According to HSE12s, the (10-11) face of Au8AgZn6 (R-3, #148) (11.9 Å slab) (remark: doubtful: the cells may differ in a second way, such as a distortion that only some of them made, so their differences needn't come from the stated change) has a workfunction of 4.35 eV.
At the TM level, SrH2PbO2Br2 (Cm, #8) shows a theoretical minimum direct band gap of 3.326 eV.
At the PBEsol level, a neutral Ba vacancy (10-fold site) in Ba2Cd2Sb3 (C2/m, #12) (supercell of 28 atoms) (remark: doubtful: it relaxed to a cell whose proportions differ from the given one's by over 8%) shows a density of electronic states g(E) within roughly 0.4 eV on either side of the Fermi level of 0.387 states/eV per atom.
According to HSE06, the (11-20) face of KSrSb (P63/mmc, #194) (11.5 Å slab) has a theoretical minimum direct band gap of 0.619 eV.